With r2SCAN+rVV10, we obtain for the reaction S(g) → S(surface) on initially unpassivated iridium (100) surface with sulfur adsorbed to an areal density of 3.4 atoms/nm² (simulation cell with a 1.18 nm² cross-section parallel to the surface) (remark: this method missed its lab check) a mean reaction energy (from zero up to this coverage) of -6.28 eV.

With r2SCAN+rVV10, we obtain for the band of the antisymmetric Ga-O stretch of OH bonded to Ga (one mode per cell) at the reacting site before the step Ga-O-H* + HfCl4 → Ga-O-HfCl3* + HCl (earlier: GaMe3 binds at O-H and loses Me as CH4, then H2O replaces the grafted group's Me with OH, releasing CH4 (twice)) on α-cristobalite SiO2(101) with 4.9 single silanols per nm² (1.6 nm² cell) (remark: not checked against measurements; less sure, as it couples to atoms that were held) an infrared intensity (per cell, field normal to the surface) of 5.2 km/mol.

With DFT (r2SCAN), we obtain for C on the O site next to Si on the Zr site in monoclinic ZrO<sub>2</sub> (charge +3, at a 3-fold site of O, C1 symmetry, local vibrational mode: the 2nd highest of 3, mainly a stretch of O-C) (remark: its lab check passed, but had no case like this) an isotope shift of the harmonic wavenumber (¹³C in place of ¹²C at the defect's C) of -28.3 cm-1, an isotope shift of the harmonic wavenumber (³⁰Si in place of ²⁸Si at the defect's Si) of -0.8 cm-1 and an isotope shift of the harmonic wavenumber (¹⁸O in place of ¹⁶O at an O 1.38 Å from the defect's C) of -14.5 cm-1.

Calculations on a Ga-on-Sb antisite defect next to Te on the Sb site in cubic GaSb (lowest-energy structure taken separately for each charge) with DD-r2SCAN (remark: not checked against measurements) yield a relaxation volume (charge -1, Fermi level at the valence band top) of -5.2 Å³, a relaxation volume (charge -1, Fermi level at the conduction band bottom) of -28.4 Å³, a slope of the formation energy with tensile biaxial strain in the (001) plane (charge -1, Fermi level at the valence band top, minimum over orientations) of 19 meV/%, a slope of the formation energy with tensile biaxial strain in the (001) plane (charge -1, Fermi level at the valence band top, maximum over orientations) of 24 meV/%, a slope of the formation energy with tensile strain under uniaxial stress along [110] (charge -1, Fermi level at the valence band top, minimum over orientations) of 8 meV/% and a slope of the formation energy with tensile strain under uniaxial stress along [110] (charge -1, Fermi level at the valence band top, maximum over orientations) of 11 meV/%.

With rev-vdW-DF2, we obtain for OH adsorbed on Rh(211) precovered with hexafluoroacetylacetonate at 1.7 per nm² (1.78 nm² cell, hfac: hexafluoroacetylacetonate) (remark: this method missed its lab check on clean surfaces; the layer has a lower arrangement that the search missed; the search may have missed a lower arrangement of the layer; the clean surface's cell may differ in width) a change in adsorption energy from the clean surface (positive if weaker) of -0.02 eV.

Calculations on interstitial He in W (Pm-3n) (most stable site, He next to 4 W) with DFT (r2SCAN) (remark: rough, from a coarse k-mesh) yield a relaxation volume of 5.2 Å³.

Calculations on La on Al's site next to a vacancy of O in alpha-Al2O3 (R-3c) (in its lowest form at each charge) with DFT (r2SCAN) (remark: not checked against measurements) yield a lowest principal value of the elastic dipole (positive if it expands the crystal) (charge +2, Fermi level at the valence band top) of 13.2 eV, a middle principal value of the elastic dipole (positive if it expands the crystal) (charge +2, Fermi level at the valence band top) of 18.6 eV and a highest principal value of the elastic dipole (positive if it expands the crystal) (charge +2, Fermi level at the valence band top) of 42.2 eV.

With RPBE//rev-vdW-DF2, we obtain for CH<sub>2</sub>CHCH<sub>2</sub> adsorbed on Si-terminated MnP-type RhSi(011) (axes b < a < c) precovered with 15.2 Si per nm² (1.58 nm² of surface per periodic cell) (remark: the same calculation in rev-vdW-DF2 missed its lab check on clean surfaces) a formation energy (against CH4(g) and H2(g)) of 2.98 eV and a change in adsorption energy from the clean surface (positive if weaker) of -0.08 eV.

With binary-encounter-Bethe (BEB) theory on G0W0 levels//ωB97X-D3(BJ), we obtain for gaseous ZnMe(OCH2CF3) (name: methyl(2,2,2-trifluoroethoxo)zinc) (remark: not checked against measurements) a total electron-impact ionization cross section at 12 eV of 0.270 Å², a total electron-impact ionization cross section at 15 eV of 1.08 Å², a total electron-impact ionization cross section at 20 eV of 3.48 Å², a total electron-impact ionization cross section at 30 eV of 7.96 Å², a total electron-impact ionization cross section at 50 eV of 12.6 Å² and a total electron-impact ionization cross section at 70 eV of 14.3 Å².

With RPBE on r2SCAN geometries, we obtain for Ca diffusion via vacancies in NiSi<sub>2</sub> (Fm-3m) (occupying the Si lattice site, associated with a missing Si atom) (remark: not checked against measurements; activation energies built on it missed their lab check) a migration barrier (in all three dimensions) of 1.81 eV and a top of the highest hop in which the guest moves (above the lowest guest-vacancy pair) of 1.81 eV.

Calculations on diffusion of the interstitial F along the coincidence interface of tetragonal MoSi2(110) with β-Si3N4(0001) (matched at 3:1 surface cells, rotated by 29.9°, Si3N4 strained by 3.1% and 2.8%) with DFT-PBEsol (remark: the same calculation in r2SCAN missed its lab check; an idealized interface; some host atoms leave their sites in the lowest form) yield a segregation energy from the same defect in bulk MoSi2 (negative if bound) of -4.71 eV.

With DFT-PBEsol, we obtain for Zn and Hf co-doped wurtzite AlN (16.7% and 16.7% of cation sites, respectively) ((0001) film, +3% biaxial strain, Al<sub>32</sub>Zn<sub>8</sub>Hf<sub>8</sub>N<sub>48</sub> SQS cell, homogeneous polarization switching via the h-BN-like structure) (remark: the same calculation in r2SCAN+rVV10 missed its lab check; real films switch at far lower fields) an intrinsic coercive field from the path's steepest slope (forward) of 13.7 MV/cm and an intrinsic coercive field from the path's steepest slope (backward) of 13.3 MV/cm.

With ωB97M-V/SMD//B3LYP-D4, we obtain for the first transition state in the aqueous cleavage of the Si-N bond of Si(OH)3-NHSi(OH)3 (a cluster model of silicon nitride) by F⁻ with NH4⁺ (3 further explicit waters, etchant at 1 mol/L, its parts already together, associative path; at this point: Si-F forms) a Si-N Wiberg bond order (bond to the leaving group) of 0.76, an intrinsic atomic orbital charge on the central Si of 1.87 e, an intrinsic atomic orbital charge on the leaving N of -1.22 e and a Si-F Wiberg bond order (forming bond) of 0.21.

Calculations on Nb on the In site in InSb-I with r2SCAN+rVV10 (remark: the spin is unsure; a lower state may be missing) yield a unpaired electrons (charge +1) of 1 and a local moment on the Nb atom (charge +1, in its PAW sphere) of 0.83 μB.

With harmonic transition-state theory on RPBE//rev-vdW-DF2, we obtain for HfN(100), Hf/N-terminated: cyclo[CCH<sub>2</sub>CHCHCH]* → cyclo[CCHCHCHCH]* + H* a log10 of the forward rate constant in s⁻¹ (200 °C) of 7.6, a log10 of the forward rate constant in s⁻¹ (300 °C) of 8.6, a log10 of the forward rate constant in s⁻¹ (400 °C) of 9.3 and a log10 of the backward rate constant in s⁻¹ (300 °C, per site at unit coverages) of -2.1.

Calculations on an O atom (bonded to 4 In; 2.98 Å from the defect) at interstitial H (charge -1; as a hydroxyl; nearest metals In at 2.6 Å, In at 2.6 Å, In at 2.7 Å, In at 2.7 Å and In at 3.1 Å) in amorphous In-Ga oxide (In:Ga = 3:1) with HSE06 on r2SCAN geometries (remark: such values missed their lab check; a learned potential made the glass; metals trap two of the electrons, and in HSE06 such forms are almost never as stable as charge +1; includes a lasting rearrangement of the glass) yield a quadrupole coupling C_Q of ¹⁷O of 1.97 MHz.

With r2SCAN + Landauer transport, we obtain for Co substituting for Sc at the Σ11 (113)[1-10] symmetric tilt grain boundary of L1₂ Al<sub>3</sub>Sc (with 1.81 solute atoms per square nanometre) (remark: this method missed its lab check on pure metals' clean boundaries; the functionals differ widely on the added resistance; what a magnetic solute adds depends strongly on the functional; the functionals differ on the solute's moment; may not be converged) a specific resistance of one spin channel alone (spin up) of 3.18 fΩ m² and a specific resistance of one spin channel alone (spin down) of 3.51 fΩ m².

With r2SCAN+rVV10 on rescaled r2SCAN geometries, we obtain for Br migration by the interstitial mechanism in VSi2 (P6222) (at rest Br takes a site of Si and pushes that atom out) (remark: not checked against measurements; the lowest interstitial has a host atom off its site, which may take a high barrier to reach; in the undisturbed crystal it would dissolve less, bind to vacancies much more strongly and perhaps move faster; the small cell strains the saddle, raising its energy; by separate channels that join only at a higher energy) a migration barrier for diffusion within the (001) plane (without zero-point energy) of 1.75 eV and a migration barrier for diffusion within the (001) plane (with zero-point energy from r2SCAN) of 1.75 eV.

Calculations on the reaction Ru(hfac)2(CO)2* → Ru(CF3C(O)CC(CF3)O)(hfac)(CO)2* + H* on Ru(0001) precovered with 5.0 O per nm² (1.59 nm² cell, hfac: hexafluoroacetylacetonate) with rev-vdW-DF2 (remark: this method missed its lab check on clean surfaces' barriers; the barrier may be too high, as the path starts above the reactants' lowest state; any barrier to entering the layer is left out) yield an energy of the transition state relative to the gas-phase reactant of -0.89 eV.

Calculations on the reaction Co(iPr-dad)2* → Co(iPr-dad)* + iPr-dad* on Co/Si-terminated CoSi(100) precovered with 15.4 Si per nm² (1.56 nm² cell, iPr-dad: 1,4-diisopropyl-1,4-diazabutadiene) with rev-vdW-DF2 (remark: this method missed its lab check on clean surfaces' barriers; the surface itself rearranges; an adsorbed state may be short-lived; the barrier may be far too high, as the path may not begin at the reactant's lowest pose; the layer is metastable; only an estimate, as no saddle converged) yield an activation barrier from the adsorbed reactant of 0.55 eV.

With RPBE//r2SCAN+rVV10, we obtain for the reaction Cl* + H* → HCl(g) (recombinative desorption) at two bonded surface atoms (Ga-Cl and As-H) on otherwise clean GaAs(111)A-2×2 (1.66 nm² cell) (remark: r2SCAN+rVV10 missed its lab check on barriers) an activation barrier of 1.02 eV and a reverse barrier (from the adsorbed products) of 0.42 eV.

With hybrid DFT (HSE06), we obtain for B on Al's site next to Mg on Al's site in wurtzite AlN (P63mc) (charge +1, spin 1, about Cs symmetry, nucleus: Al with 4 N at 1.87 to 1.92 Å, 1.92 Å from the atom with the most spin) (remark: the isotropic part lacks core polarization) a principal ²⁷Al hyperfine value (smallest in size) of -10.9 MHz, a principal ²⁷Al hyperfine value (middle in size) of -12.6 MHz and a principal ²⁷Al hyperfine value (largest in size) of -12.9 MHz.

Calculations on zinc blende Al0.75Sc0.25N with Ca on 4.17% of the cation sites and Si on 4.17% of the cation sites (stress-free, one quasi-random Al32Sc12Si2Ca2N48 cell) with HSE06 on r2SCAN+rVV10 geometries (remark: not checked against measurements) yield an energy relative to the wurtzite phase of 128.2 meV per formula unit.

Calculations on the V_Si–He complex in RuSi (Pm-3m) (He with 8 Ru and 6 Si neighbors, including vacancy formation, chemical potentials from gaseous He and pure Si) with RPBE on rescaled r2SCAN geometries (remark: not checked against measurements) yield a solution energy (without zero-point energy) of 2.14 eV and a solution energy (with zero-point energy from r2SCAN) of 2.23 eV.

With DFT (r2SCAN), we obtain for an O atom (bonded to 1 In and 2 Ga; 3.78 Å from the defect) at interstitial H (charge -1; as a hydroxyl; nearest metals Ga at 2.5 Å, In at 2.7 Å, In at 3.0 Å, Ga at 3.1 Å and Zn at 3.1 Å) in amorphous indium gallium zinc oxide with an atomic ratio of In:Ga:Zn = 1:2:1 (remark: not checked against measurements; a learned potential made the glass; it may ionize in a larger cell; metals trap two of the electrons, and in HSE06 such forms are almost never as stable as charge +1; without the cell's charged background, about 0.2 eV higher per unit of positive charge; with the core hole its sign may differ) an initial-state O 1s binding-energy shift (relative to its element's mean in the defect-free film) of 0.15 eV and an initial-state O 1s binding-energy shift (relative to the same atom without the defect) of 0.19 eV.

With BEEF-vdW on rev-vdW-DF2 geometries, we obtain for an ordered monolayer of the sulfonic acid C4H10O3S (R-SO3H → RSO3* + H*, R = butyl, H* on a surface anion) on bare anatase TiO2(101) (2.58 molecules per nm², 1 per cell) (remark: this kind of calculation missed its lab check; such changes were mostly too negative) a change in work function on coating (the step in the vacuum level, with no band bending) of -1.03 eV.

Calculations on the ligand transfer Cl* + Zn(C2H5)2 → C2H5* + ZnCl(C2H5), which hands C2H5 to a top Ga atom (originally bonded to 3 N and 2 Cl) on GaN(0001) with three Cl for every four top Ga atoms (simulation cell with a 1.05 nm² cross-section parallel to the surface) with transition-state theory on rev-vdW-DF2//r2SCAN+rVV10 (remark: r2SCAN+rVV10 missed its lab check on barriers; the polar slab has an unscreened field) yield a log10 of the rate constant of crossing the barrier in s⁻¹ (from the start of the path, 150 °C) of -0.6, a log10 of the rate constant of crossing the barrier in s⁻¹ (from the start of the path, 250 °C) of 1.6 and a log10 of the rate constant of crossing the barrier in s⁻¹ (from the start of the path, 350 °C) of 3.1.

With RPBE//r2SCAN+rVV10, we obtain for the reaction CCTBA → CO* + C11H10Co2O5* (dissociative adsorption) on adsorbate-free Co(0001) (cell cross-section 0.84 nm² parallel to the surface) (remark: r2SCAN+rVV10 missed its lab check on barriers; crowded by its periodic images) an activation barrier (from the adsorbed state) of 0.45 eV, a transition-state energy (relative to the separated reactants) of 0.68 eV, a reverse barrier of 0.44 eV and an overall barrier (largest rise from any state to a later one) of 0.68 eV.

With HSE06-D3(BJ)//r2SCAN+rVV10, we obtain for the etch step F2(g) → F (on a further Ge) + F (on a further H), with the surface's Ge-Ge and Ge-H parted, which frees HF, with the surface's Ge-Ge formed (the first reaction of F2 near the Ge-Ge back bond of (*Ge)(*GeH)GeF2; once the site has reacted with 1 HF) on slab of Ge(110) whose top-layer atoms are each capped with one H (computational cell spanning 1.36 nm² in the surface plane) (remark: its electronic state is in doubt; its k-points omit Γ, so the gap may be too wide; the saddle may be that of another motion) a calculated gap of the thin slab with its surface states (at the transition state) of 1.33 eV.

Calculations on Hf<sub>0.5</sub>Zr<sub>0.5</sub>O<sub>2</sub>:(Al,H) in the polar Pca2₁ phase, 6.25% cation-site Al and 3.12% anion-site H (fully relaxed, one Hf<sub>15</sub>Zr<sub>15</sub>Al<sub>2</sub>O<sub>62</sub>H<sub>2</sub> SQS, uniform shift-across (SA) switching path through Pbcm, O passing through the cation planes) with DFT (r2SCAN) (remark: not checked against measurements) yield a switching barrier of 174.8 meV per formula unit, an energy of the reversed state relative to the start, with the dopants left in place of 33.1 meV per formula unit and a spontaneous polarization (half the charge switched along c) of 75.3 μC/cm².

With ωB97X-D3(BJ), we obtain for the vapor-phase ligand metathesis of SiH<sub>3</sub>Br with AlH<sub>3</sub> giving SiH<sub>4</sub> and AlH<sub>2</sub>Br a Si-H distance (new bond in the first product) of 1.48 Å, a Si-H Mayer bond order (new bond in the first product) of 0.96, a Hirshfeld charge on the Si in the first product of 0.29 e, a Al-Br distance (new bond in the second product) of 2.25 Å, a Al-Br Mayer bond order (new bond in the second product) of 1.18 and a Hirshfeld charge on the Al in the second product of 0.49 e.

Calculations on a substitutional Au impurity next to a Li interstitial defect in diamond cubic Si (spin magnetic moments of 2 and 1 μB in charge states 0 and -1, respectively) with hybrid DFT (HSE06) (remark: the spin is unsure; such values missed their lab check) yield an emission width at 0 K (hole capture at charge -1) of 0.10 eV.